Calculated properties

At the r²SCAN+SOC level, the (100) surface plane of Ga2ZnPdLa (I-4m2, no. 119) (thickness t = 6.5 Å) (remark: doubtful: it includes the strain energy of another functional's geometry) shows a specific surface energy of 1.23 J m-2.
At the HSEsol level, the (10-10) surface plane of GaRu3Sc4 (R-3m, no. 166) (thickness t = 5.2 Å) (remark: doubtful: it includes the strain energy of another functional's geometry) shows a specific surface energy of 2.20 J m-2.
At the optPBE-vdW level, the (100) surface plane of Ni2Co2Ru (C2/m, no. 12) (thickness t = 3.6 Å) (remark: doubtful: it includes the strain energy of another functional's geometry) shows a specific surface energy of 2.37 J m-2.
At the HSE06 hybrid DFT level, the (11-20) surface plane of AgSr2O2Br (R-3m, no. 166) (thickness t = 8.0 Å) shows a specific surface energy of 0.59 J m-2.